Calculated properties

wurtzite ZnO (P6_3mc), substitutional hydrogen on the oxygen site / DD-RSH-CAM (remark: this method missed its lab check) / maximum stable charge state 1 e / lowest stable charge state 0.00 e
alpha-SnO, substitutional boron on the tin site / r2SCAN+rVV10 with HSE06 band edges (remark: this method missed its lab check) / maximum stable charge state 1 e / lowest stable charge state 0.00 e
wurtzite AlN, substitutional potassium on the aluminum site / r2SCAN with HSE06 band edges (remark: a further charge may be stable) / maximum stable charge state 0.00 e / lowest stable charge state -2 e
tetragonal perovskite PbTiO3, substitutional carbon on the titanium site / DD-RSH-CAM (remark: a further charge may be stable) / maximum stable charge state 2 e / lowest stable charge state -2 e
wurtzite CdS (P6_3mc), substitutional lithium on the cadmium site / DD-RSH-CAM (remark: this method missed its lab check) / maximum stable charge state 1 e / lowest stable charge state -1 e
zinc-blende Ge0.5Si0.5, potassium in an interstitial position / HSE06 (remark: a lower state may be missing; this method missed its lab check) / maximum stable charge state 1 e / lowest stable charge state 0.00 e
ZnTe (F-43m), hydrogen in an interstitial position / DD-RSH-CAM (remark: this method missed its lab check) / maximum stable charge state 1 e / lowest stable charge state -1 e
ferroelectric orthorhombic HfO2, substitutional hydrogen on the oxygen site, at the 4a Wyckoff position with 4 Hf + 3 O neighbours, average distance 2.33 Å / DD-RSH-CAM (remark: the carriers may be the host's own; a further charge may be stable; this method missed its lab check) / maximum stable charge state 1 e / lowest stable charge state -1 e
monoclinic As2Se3 (P2_1/c), carbon in an interstitial position / HSE06 (remark: a lower state may be missing; a further charge may be stable; this method missed its lab check) / maximum stable charge state 2 e / lowest stable charge state -2 e
ZnInGaO4 (R3m), substitutional iridium on the gallium site / DD-RSH-CAM (remark: a charge may not be stable; the carriers may be the host's own) / maximum stable charge state 4 e
ferroelectric orthorhombic ZrO2, substitutional silicon on the oxygen site, at the 4a Wyckoff position with 3 Zr + 1 O neighbours, average distance 2.23 Å / DD-RSH-CAM (remark: a further charge may be stable) / maximum stable charge state 4 e / lowest stable charge state -2 e
α-As2Te3, silicon in an interstitial position / r2SCAN+rVV10 with HSE06 band edges (remark: a lower state may be missing; a further charge may be stable; this method missed its lab check) / maximum stable charge state 2 e